Pd2TlS3 [P-3m1] was studied in DFT-r2SCAN, where its magnetic moment equals 0.00 μB/atom.
GaMgY [P-62m] was studied in DFT-r2SCAN, where its magnetic moment equals 0.00 μB/atom.
Os3Si7 [Im-3m] was studied in DFT-r2SCAN, where its magnetic moment equals 0.00 μB/atom.
La3B2N4 [Immm] was studied in DFT-r2SCAN, where its magnetic moment equals 0.00 μB/atom.
Within DFT-r2SCAN, Y4RuIn3 [P4/mmm] (remark: the magnetic order is undecided) is found to have a magnetic moment of 0.05 μB/atom.
Ruddlesden-Popper distrontium titanate [I4/mmm] was studied in vdW-DF3-opt2, where its magnetic moment equals 0.00 μB/atom.
cadmium pyrovanadate [C2/m] was studied in r²SCANh, where its magnetic moment equals 0.00 μB/atom.
NbCuO3 [C2/m] was studied in HSEsol, where its magnetic moment equals 0.00 μB/atom.
Au9Pd2Sr3 [Immm] was studied in DFT-r2SCAN, where its magnetic moment equals 0.00 μB/atom.
Cd2MgS3 [Cmc21] was studied in r²SCANh, where its magnetic moment equals 0.00 μB/atom.
Within DFT-r2SCAN, TcFe6Si [Cmmm] is found to have a magnetic moment of 1.93 μB/atom.
Within DFT-r2SCAN, Be2Ru [P63/mmc] (remark: the magnetic order is undecided) is found to have a magnetic moment of 0.12 μB/atom.
Cu4GeS4 [P21/c] was studied in DFT-r2SCAN, where its magnetic moment equals 0.00 μB/atom.
Within DFT-r2SCAN, KTbGeS4 [P21] (remark: 4f moments left out) is found to have a magnetic moment of 0.00 μB/atom.
IrFe6Si [P4/mmm] was studied in DFT-r2SCAN, where its magnetic moment equals 2.09 μB/atom.
Zr2O [P-3m1] was studied in DFT-r2SCAN, where its magnetic moment equals 0.00 μB/atom.
Within r²SCAN+rVV10, SrLiB3S6 [Cc] is found to have a magnetic moment of 0.00 μB/atom.
Within DFT-r2SCAN, Ga4SrLi [P-6m2] is found to have a magnetic moment of 0.00 μB/atom.
Y3Rh4Hg [R-3m] was studied in DFT-r2SCAN, where its magnetic moment equals 0.00 μB/atom.
lithium metavanadate [P21/c] was studied in DFT-r2SCAN, where its magnetic moment equals 0.00 μB/atom.
Within r²SCAN+rVV10, Ba6Sb3O [Cmc21] (remark: the magnetic order is undecided) is found to have a magnetic moment of 0.09 μB/atom.
Within r²SCAN+rVV10, AlSiCN [Pmn21] is found to have a magnetic moment of 0.00 μB/atom.
Within HSE06+D3, Al4CdAs4Se [R3m] is found to have a magnetic moment of 0.00 μB/atom.
CuGdO3 [R-3c] was studied in r²SCAN+U, where its magnetic moment equals 0.00 μB/atom.